r2SCAN predicts that Ar at the Σ17 (410)[001] symmetric tilt grain boundary in fcc Cu (substituting on the most compressed Cu site, one solute atom per 0.79 nm²) (remark: this method missed its lab check) has an E_seg relative to a substitutional site in bulk Cu (negative if bound) of -0.16 eV.